When VMo3N4 in P-3m1 is calculated with DFT-LDA, the electronic DOS in a window of about ±0.2 eV centered on the Fermi energy is 0.411 states/eV per atom.
We ran revTPSS on Cd4SeTe3 in Cmmm and found that its electronic DOS in a window of about ±0.2 eV centered on the Fermi energy is 0.422 states/eV per atom.
We ran r²SCAN on Au3SbSe4 in I-42m and found that its electronic DOS in a window of about ±0.2 eV centered on the Fermi energy is 0.364 states/eV per atom.
We ran r²SCAN+D3(BJ)-ATM+SOC on Sn3Se4Te2 in P3m1 and found that its electronic DOS in a window of about ±0.2 eV centered on the Fermi energy is 0.164 states/eV per atom.
We ran GGA-PBEsol on CoAuSn in I4/mmm and found that its electronic DOS in a window of about ±0.2 eV centered on the Fermi energy is 0.828 states/eV per atom, its G_VRH is 31.08 GPa, its Young's modulus (Voigt–Reuss–Hill average) is 86.72 GPa, its elastic stiffness constant C11 is 196.2 GPa, its elastic stiffness constant C12 is 103.3 GPa and its elastic stiffness constant C13 is 100.7 GPa.
When V5In in Cmmm is calculated with r²SCAN+SOC, the electronic DOS in a window of about ±0.2 eV centered on the Fermi energy is 0.747 states/eV per atom.
When Sc3Pd2Zn in P4/mmm is calculated with r²SCAN+rVV10 (remark: doubtful: the average over energy may be far from the value at the Fermi level itself, and can even change the other way), the electronic DOS in a window of about ±0.2 eV centered on the Fermi energy is 0.545 states/eV per atom.
When Ru2AuAl3 in Cmmm is calculated with vdW-DF-C09, the electronic DOS in a window of about ±0.2 eV centered on the Fermi energy is 0.218 states/eV per atom.
We ran r²SCAN+SOC on Heusler Fe2GaV (-2.25% biaxial strain in the (001) plane) and found that its electronic DOS in a window of about ±0.2 eV centered on the Fermi energy is 0.054 states/eV per atom, its total energy per atom referenced to zero strain is 17.20 meV/atom and its average in-plane normal stress (+ tensile, − compressive) is -10.99 GPa.
When CuSc2O in R3m (-1.5% biaxial strain in the (0001) plane) is calculated with HSE, the electronic DOS in a window of about ±0.2 eV centered on the Fermi energy is 0.510 states/eV per atom, the avg. Fermi velocity vF is 2.956 10⁵ m/s, the total energy per atom referenced to zero strain is 4.764 meV/atom and the average in-plane normal stress (+ tensile, − compressive) is -3.518 GPa.
We ran HSE06+D3(BJ) on TaBrCl in P3m1 and found that its electronic DOS in a window of about ±0.2 eV centered on the Fermi energy is 0.316 states/eV per atom, its avg. Fermi velocity vF is 6.656 10⁵ m/s, its elastic stiffness constant C11 is 109.2 GPa, its elastic stiffness constant C12 is 152.1 GPa, its elastic stiffness constant C13 is 18.20 GPa and its elastic stiffness constant C33 is 67.93 GPa.
When Rh2ZnIn in P4/mmm (on the lattice of Rh2ZnAl) is calculated with HSE12s, the electronic DOS in a window of about ±0.2 eV centered on the Fermi energy is 0.222 states/eV per atom and the avg. Fermi velocity vF is 8.755 10⁵ m/s.
When In2AlGaN3Sb in Cm (on the lattice of In2AlGaN3As) is calculated with DFT-LDA, the electronic DOS in a window of about ±0.2 eV centered on the Fermi energy is 0.212 states/eV per atom.
We ran DFT-LDA on Co3Al2Si in P4/mmm and found that its electronic DOS in a window of about ±0.2 eV centered on the Fermi energy is 0.679 states/eV per atom, its electron spin polarization in an energy window around EF is 5.99 % and its highest spin moment of any atom is 0.347 Bohr magnetons.
We ran GGA-PBEsol on Ta2Si3C5 in P3m1 (-2.25% uniaxial strain along [0001]) and found that its electronic DOS in a window of about ±0.2 eV centered on the Fermi energy is 0.279 states/eV per atom, its total energy per atom referenced to zero strain is 6.476 meV/atom and its longitudinal stress in uniaxial tension (+) or compression (−) is -7.853 GPa.
When Ti2PdAl3 in R-3m is calculated with GGA-PBEsol, the electronic DOS in a window of about ±0.2 eV centered on the Fermi energy is 0.948 states/eV per atom, the electron spin polarization in an energy window around EF is -9.73 % and the highest spin moment of any atom is 0.544 Bohr magnetons.
When BaPdZnGa in R3m is calculated with r²SCAN, the electronic DOS in a window of about ±0.2 eV centered on the Fermi energy is 0.493 states/eV per atom, the avg. Fermi velocity vF is 5.868 10⁵ m/s, the direction-averaged ωp is 4.835 eV, the ωp (basal plane) is 5.715 eV, the directionally averaged resistivity–mean free path product is 16.43 10⁻¹⁶ Ω m² and the basal-plane ρλ is 12.17 10⁻¹⁶ Ω m².
We ran r²SCAN+SOC on CoNiAl2 in P4/mmm and found that its electronic DOS in a window of about ±0.2 eV centered on the Fermi energy is 0.250 states/eV per atom, its highest spin moment of any atom is 0.980 Bohr magnetons and its maximum magnitude of the site-projected orbital moment is 0.029 Bohr magnetons.
We ran GGA-PBEsol on TaMo2 in Cmme and found that its electronic DOS in a window of about ±0.2 eV centered on the Fermi energy is 0.556 states/eV per atom, its direction-averaged ωp is 6.942 eV and its directionally averaged resistivity–mean free path product is 8.234 10⁻¹⁶ Ω m².
When HfOsP in P-62m (on the lattice of TiOsP) is calculated with HSE, the electronic DOS in a window of about ±0.2 eV centered on the Fermi energy is 0.426 states/eV per atom.
We ran GGA-PBEsol on Ba2Zn2SnAs in P-6m2 (on the lattice of Ba2Au2SnAs) and found that its electronic DOS in a window of about ±0.2 eV centered on the Fermi energy is 0.755 states/eV per atom, its direction-averaged ωp is 3.061 eV, its ωp (basal plane) is 3.690 eV, its unscreened plasma frequency along c is 0.934 eV, its directionally averaged resistivity–mean free path product is 20.35 10⁻¹⁶ Ω m² and its basal-plane ρλ is 14.38 10⁻¹⁶ Ω m².
When Y3Au2Ga in P4/mmm is calculated with r²SCAN, the electronic DOS in a window of about ±0.2 eV centered on the Fermi energy is 0.527 states/eV per atom, the direction-averaged ωp is 4.220 eV, the ωp (basal plane) is 4.408 eV, the unscreened plasma frequency along c is 3.814 eV, the directionally averaged resistivity–mean free path product is 16.06 10⁻¹⁶ Ω m² and the basal-plane ρλ is 15.13 10⁻¹⁶ Ω m².
We ran DFT-LDA on FeNi2Te4 in C2/m and found that its electronic DOS in a window of about ±0.2 eV centered on the Fermi energy is 0.827 states/eV per atom.
We ran HSE on Ta7Mo in Cmmm (-0.8% biaxial strain in the (010) plane) and found that its electronic DOS in a window of about ±0.2 eV centered on the Fermi energy is 0.965 states/eV per atom, its total energy per atom referenced to zero strain is 1.718 meV/atom and its average in-plane normal stress (+ tensile, − compressive) is -2.281 GPa.